Simulation summary

ScNiB2 [Pnma] by r²SCAN → calculated band-gap energy 0.00 eV
alpha-Al2O3 [R-3c] by HSE → calculated band-gap energy 8.14 eV [observed: band gap = 8.8 eV (α, 300 K)]
Na2CuN [Pnma] by HSE → calculated band-gap energy 1.76 eV
Li2HfO3 [C2/c] by HSE → calculated band-gap energy 6.02 eV
hexagonal LiBH4 [P63mc] by HSE → calculated band-gap energy 8.14 eV
double perovskite Cs2KScCl6 by r2SCAN0 → calculated band-gap energy 6.77 eV
Tl4WO5 [I-4] by r²SCAN → calculated band-gap energy 2.61 eV
MnAu [P4/mmm] by GGA-PBE → calculated band-gap energy 0.00 eV [observed: MnAu (phase not stated): band gap = 0 eV (metallic, no gap)]